First-principles data

At the the filling of voids (the only filling that fitted) level, rock-salt sodium fluoride (element: Na) shows a moles of Na atoms taken up per mole of host formula units of 1.